Calculated properties

Q: What does r²SCAN give for Mo on the W site at the (103)[010] symmetric tilt grain boundary in C11b WSi2 (W substitutional site, 2.0 Å off the boundary plane, 1 solute/1.00 nm²) (remark: not checked against measurements)?
A: The segregation energy from a substitutional site in bulk WSi2 (negative if bound) is -0.03 eV.